Calculated properties

According to MS0, Al5 Ni2 Zr1 (I4/mmm) has a density of states within about 0.4 eV of the Fermi level of 0.306 states/eV per atom.

According to DFT (LDA), Sb substituting for Ge (site 1 of 4) in LaYNi2Ge4 (C2) (1 in 16) has a density of states within about 0.4 eV of the Fermi level of 0.432 states/eV per atom.

According to DFT-r2SCAN, Al substituting for Ge in Y2AgGe2 (P4/mbm) (1 in 12) has a density of states within about 0.4 eV of the Fermi level of 0.446 states/eV per atom.

At the r²SCAN-L level, C2 N3 Ta5 (Cm) shows a density of states within about 0.4 eV of the Fermi level of 0.474 states/eV per atom.

According to DFT-PBEsol, a lithium atom occupying a magnesium lattice site (site 1 of 2) in Ba5 Mg4 Sr1 (P4/mmm) (on 1 of 16 sublattice sites) has a density of states within about 0.4 eV of the Fermi level of 1.091 states/eV per atom.

According to DFT (LDA), Ni4 Sb2 Y1 (P4_2/mnm) has a density of states within about 0.4 eV of the Fermi level of 0.787 states/eV per atom.

According to r²SCAN+SOC, a zirconium atom occupying a niobium lattice site in Cr3Si-type Nb3Rh (on 1 of 24 sublattice sites) has a density of states within about 0.4 eV of the Fermi level of 0.783 states/eV per atom.

According to r²SCAN+SOC, a magnesium atom occupying a silver lattice site in Ag1 Pt6 Sn1 (P4/mmm) (on 1 of 4 sublattice sites) has a density of states within about 0.4 eV of the Fermi level of 0.772 states/eV per atom.

According to GFN1-xTB (tight binding), C6 Ge5 Si3 (Cm) has a density of states within about 0.4 eV of the Fermi level of 0.110 states/eV per atom.

At the DFT-r2SCAN level, an aluminum atom occupying a gallium lattice site (5-fold site) in Ca1 Ga6 Pt4 (P-6m2) (on 1 of 18 sublattice sites) shows a density of states within about 0.4 eV of the Fermi level of 0.351 states/eV per atom.

At the DFT-r2SCAN level, Ag5Au3O8 (P-1) shows a density of states within about 0.4 eV of the Fermi level of 0.282 states/eV per atom and an energy of mixing from AuO and AgO in the C2/c structure of -12.07 meV/atom.

At the DFT-r2SCAN level, Mo3 Ti5 (Pmm2) shows a density of states within about 0.4 eV of the Fermi level of 1.342 states/eV per atom.

At the DFT-r2SCAN level, a neutral vacancy on the copper sublattice in Ag3 Cu1 (P4/nmm) (32-atom host supercell) shows a density of states within about 0.4 eV of the Fermi level of 0.275 states/eV per atom.

At the DFT-HSE06 level, a neutral vacancy on the lanthanum sublattice (next to 1 La, 12 Ni and 3 Sc) in La3 Ni8 Sc1 (Cm) (36-atom host supercell) shows a density of states within about 0.4 eV of the Fermi level of 0.423 states/eV per atom.

According to DFT-PBEsol, a beryllium atom occupying an aluminum lattice site in Al12 W1 (Im-3) (8.33% Be substitution) has a density of states within about 0.4 eV of the Fermi level of 0.430 states/eV per atom.

According to DFT-PBEsol, a neutral vacancy on the cobalt sublattice (next to 1 Al, 4 Co and 7 Cu) in Al1 Co4 Cu7 (Cm) (36-atom host supercell) has a density of states within about 0.4 eV of the Fermi level of 0.807 states/eV per atom, a spin polarisation near the Fermi level of -53.30 %, a net spin moment of the cell of 14.62 μB and a largest spin moment on one atom of 1.502 μB.

According to r²SCAN+SOC, Bi substituting for W (site 1 of 3) in VW3N4 (Pmm2) (1 in 12) has a density of states within about 0.4 eV of the Fermi level of 0.469 states/eV per atom.

At the DFT-r2SCAN level, Co5 Ge4 Pt3 (Pm) shows a density of states within about 0.4 eV of the Fermi level of 0.486 states/eV per atom, a spin polarisation near the Fermi level of -24.84 % and a largest spin moment on one atom of 1.608 μB.

According to DFT-PBEsol, Zr substituting for Hf in Hf2IrNi3Si4 (P-4m2) (1 in 8) has a density of states within about 0.4 eV of the Fermi level of 0.355 states/eV per atom.

At the DFT-r2SCAN level, neutral hydrogen at an interstitial site in Bi2 La3 Te1 (Immm) (30-atom host supercell) shows a density of states within about 0.4 eV of the Fermi level of 0.371 states/eV per atom.

According to DFT-r2SCAN, Ga1 Nb6 Pd1 (Pm-3) has a density of states within about 0.4 eV of the Fermi level of 1.179 states/eV per atom.

At the AM05 level, Ag1 Pt1 Rh1 (P4/nmm) shows a density of states within about 0.4 eV of the Fermi level of 0.980 states/eV per atom.

At the r²SCAN+SOC level, Ag2 Pd3 Sn1 (P2/m) shows a density of states within about 0.4 eV of the Fermi level of 0.315 states/eV per atom.

At the DFT-r2SCAN level, a lithium atom occupying a copper lattice site in Co1 Cu1 Fe1 Ge2 (Pmma) (12.5% Li substitution) shows a density of states within about 0.4 eV of the Fermi level of 0.556 states/eV per atom.

At the rVV10 level, Mo1 Sn1 Te4 (P-6m2) (remark: doubtful) shows a density of states within about 0.4 eV of the Fermi level of 0.433 states/eV per atom.

According to DFT-r2SCAN, a silicon atom occupying a carbon lattice site in As1 C2 Cr4 Ge1 (P-6m2) (on 1 of 8 sublattice sites) has a density of states within about 0.4 eV of the Fermi level of 0.567 states/eV per atom, a spin polarisation near the Fermi level of 28.90 %, a net spin moment of the cell of 30.43 μB and a largest spin moment on one atom of 2.511 μB.

According to DFT-PBEsol, a thallium atom occupying an aluminum lattice site (next to 6 Al and 6 Mn) in Al2 Mn1 (Cmcm) (on 1 of 24 sublattice sites) (remark: not the ground state) has a density of states within about 0.4 eV of the Fermi level of 0.543 states/eV per atom, a spin polarisation near the Fermi level of -31.53 %, a net spin moment of the cell of 20.05 μB and a largest spin moment on one atom of 1.939 μB.

At the DFT-r2SCAN level, RhCo8 (I4/mmm) shows a density of states within about 0.4 eV of the Fermi level of 0.788 states/eV per atom, a spin polarisation near the Fermi level of -61.91 % and a largest spin moment on one atom of 1.983 μB.

According to DFT (LDA), a lead atom occupying a bismuth lattice site (next to 1 Bi, 6 Ca and 1 Zn) in Bi3 Ca2 Zn2 (P-1) (on 1 of 12 sublattice sites) has a density of states within about 0.4 eV of the Fermi level of 0.193 states/eV per atom.

At the DFT-PBEsol level, L12 Pt3Sn shows a density of states within about 0.4 eV of the Fermi level of 0.337 states/eV per atom.

According to HSE12s, an antimony atom occupying a silicon lattice site (site 5 of 5) in Mo4 Si10 V1 (I4/mmm) (5% Sb substitution) has a density of states within about 0.4 eV of the Fermi level of 0.134 states/eV per atom.

According to DFT-PBEsol, a neutral Pt-on-Sn antisite in NbPt6Sn (P4/mmm) (32-atom cell) has a density of states within about 0.4 eV of the Fermi level of 0.566 states/eV per atom.